trigonal NbMo2Se2Te4 [P3m1], V_Mo^× (site 2 of 2), supercell size: 36 atoms, reference: pure elements by PET-OMat-S (machine-learned potential) (remark: doubtful: it includes the strain energy of another functional's geometry) => defect formation energy 2.97 eV